Computed values

Q: What does r2SCAN + T-matrix and Boltzmann transport give for a cobalt interstitial defect in 3C-SiC (F4̄3m, #216) (defects of charge -1 at 1 × 10²⁰ cm⁻³, no scattering by free electrons or holes) (remark: this method missed its lab check on dopants that give free carriers; the defect's scattering is probably a little low)?
A: The mean phonon-defect scattering rate at 2 THz (force-constant perturbation only) is 0.071 ns⁻¹, the mean phonon-defect scattering rate at 3 THz (force-constant perturbation only) is 0.40 ns⁻¹, the mean phonon-defect scattering rate at 4 THz (force-constant perturbation only) is 1.4 ns⁻¹, the mean phonon-defect scattering rate at 6 THz (force-constant perturbation only) is 8.2 ns⁻¹, the mean phonon-defect scattering rate at 8 THz (force-constant perturbation only) is 38 ns⁻¹ and the mean phonon-defect scattering rate at 12 THz (force-constant perturbation only) is 46 ns⁻¹.

Q: What does r2SCAN + T-matrix and Boltzmann transport give for Rh on Zn's site in wurtzite ZnO (P63mc) (neutral, 3 unpaired electrons, 1e20 defects/cm³) (remark: this method missed its lab check; leaves out scattering by the defect's spin or reorientation)?
A: The mean phonon-defect scattering rate at 1.5 THz (force-constant perturbation only) is 6.3 ns⁻¹, the mean phonon-defect scattering rate at 2 THz (force-constant perturbation only) is 93 ns⁻¹, the mean phonon-defect scattering rate at 3 THz (force-constant perturbation only) is 37 ns⁻¹ and the mean phonon-defect scattering rate at 4 THz (force-constant perturbation only) is 36 ns⁻¹.

Q: What does r2SCAN + T-matrix and Boltzmann transport give for chromium on the aluminum site in B3 AlP (charge state +1, 2 unpaired electrons, free-carrier scattering neglected, defect concentration 1 × 10²⁰ cm⁻³) (remark: this method missed its lab check on dopants that give free carriers; the defect's scattering is probably a little low; leaves out scattering by the defect's spin or reorientation)?
A: The mean phonon-defect scattering rate at 1 THz (force-constant perturbation only) is 0.051 ns⁻¹, the mean phonon-defect scattering rate at 1.5 THz (force-constant perturbation only) is 0.28 ns⁻¹, the mean phonon-defect scattering rate at 2 THz (force-constant perturbation only) is 0.94 ns⁻¹, the mean phonon-defect scattering rate at 3 THz (force-constant perturbation only) is 5.0 ns⁻¹, the mean phonon-defect scattering rate at 4 THz (force-constant perturbation only) is 20 ns⁻¹ and the mean phonon-defect scattering rate at 6 THz (force-constant perturbation only) is 43 ns⁻¹.

Q: What does HSE06 (partly with r2SCAN force constants) + T-matrix and Boltzmann transport give for niobium on the gallium site in cubic GaAs (q = +1, S = 1/2, n_def = 1 × 10²⁰ cm⁻³, no scattering by free electrons or holes) (remark: the same calculation in r2SCAN missed its lab check on dopants that give free carriers; the defect's scattering is probably a little low; leaves out scattering by the defect's spin or reorientation; from a small supercell, whose images affect the defect strongly)?
A: The mean phonon-defect scattering rate at 0.5 THz (force-constant perturbation only) is 0.055 ns⁻¹, the mean phonon-defect scattering rate at 1 THz (force-constant perturbation only) is 1.1 ns⁻¹, the mean phonon-defect scattering rate at 1.5 THz (force-constant perturbation only) is 8.6 ns⁻¹, the mean phonon-defect scattering rate at 2 THz (force-constant perturbation only) is 64 ns⁻¹, the mean phonon-defect scattering rate at 3 THz (force-constant perturbation only) is 43 ns⁻¹ and the mean phonon-defect scattering rate at 4 THz (force-constant perturbation only) is 6.0 ns⁻¹.

Q: What does r2SCAN + T-matrix and Boltzmann transport give for a substitutional iodine atom in diamond cubic Si (q = +2, S = 1/2, n_def = 1 × 10²⁰ cm⁻³, no scattering by free electrons or holes) (remark: this method missed its lab check on dopants that give free carriers; leaves out scattering by the defect's spin or reorientation)?
A: The mean phonon-defect scattering rate at 1 THz (force-constant perturbation only) is 0.48 ns⁻¹, the mean phonon-defect scattering rate at 1.5 THz (force-constant perturbation only) is 2.8 ns⁻¹, the mean phonon-defect scattering rate at 2 THz (force-constant perturbation only) is 12 ns⁻¹, the mean phonon-defect scattering rate at 3 THz (force-constant perturbation only) is 240 ns⁻¹, the mean phonon-defect scattering rate at 4 THz (force-constant perturbation only) is 160 ns⁻¹ and the mean phonon-defect scattering rate at 6 THz (force-constant perturbation only) is 120 ns⁻¹.

Q: What does PBEsol (partly with r2SCAN force constants) + T-matrix and Boltzmann transport give for boron on the silicon site in β-Si₃N₄ (neutral charge state, 1 unpaired electron, defect concentration 1 × 10²⁰ cm⁻³) (remark: the same calculation in r2SCAN missed its lab check; leaves out scattering by the defect's spin or reorientation; this method makes the pure crystal's conductivity far too high; sensitive to a small gap between the defect's levels)?
A: The mean phonon-defect scattering rate at 2 THz (force-constant perturbation only) is 0.55 ns⁻¹, the mean phonon-defect scattering rate at 3 THz (force-constant perturbation only) is 4.5 ns⁻¹, the mean phonon-defect scattering rate at 4 THz (force-constant perturbation only) is 5.3 ns⁻¹, the mean phonon-defect scattering rate at 6 THz (force-constant perturbation only) is 32 ns⁻¹, the mean phonon-defect scattering rate at 8 THz (force-constant perturbation only) is 60 ns⁻¹ and the mean phonon-defect scattering rate at 12 THz (force-constant perturbation only) is 79 ns⁻¹.

Q: What does r2SCAN + T-matrix and Boltzmann transport give for erbium on the germanium site in zinc-blende Ge₀.₅Si₀.₅ (1×10²⁰ cm⁻³ of off-center erbium in the +1 charge state, ordered host model, no scattering by free electrons or holes) (remark: this method missed its lab check on dopants that give free carriers; the real, disordered material conducts heat much less well; sensitive to a small gap between the defect's levels)?
A: The mean phonon-defect scattering rate at 0.5 THz (force-constant perturbation only) is 0.073 ns⁻¹, the mean phonon-defect scattering rate at 1 THz (force-constant perturbation only) is 1.3 ns⁻¹, the mean phonon-defect scattering rate at 1.5 THz (force-constant perturbation only) is 11 ns⁻¹, the mean phonon-defect scattering rate at 2 THz (force-constant perturbation only) is 83 ns⁻¹, the mean phonon-defect scattering rate at 3 THz (force-constant perturbation only) is 140 ns⁻¹ and the mean phonon-defect scattering rate at 4 THz (force-constant perturbation only) is 100 ns⁻¹.

Q: What does r2SCAN + T-matrix and Boltzmann transport give for antimony on the selenium site in zinc-blende ZnSe (F4̄3m, #216) (defects of charge -1 at 1 × 10²⁰ cm⁻³, no scattering by free electrons or holes) (remark: this method missed its lab check on dopants that give free carriers; the defect's scattering is probably a little low; the change in the bonds probably reaches beyond the atoms calculated)?
A: The mean phonon-defect scattering rate at 0.5 THz (force-constant perturbation only) is 0.0095 ns⁻¹, the mean phonon-defect scattering rate at 1 THz (force-constant perturbation only) is 0.23 ns⁻¹, the mean phonon-defect scattering rate at 1.5 THz (force-constant perturbation only) is 3.7 ns⁻¹, the mean phonon-defect scattering rate at 2 THz (force-constant perturbation only) is 31 ns⁻¹ and the mean phonon-defect scattering rate at 3 THz (force-constant perturbation only) is 29 ns⁻¹.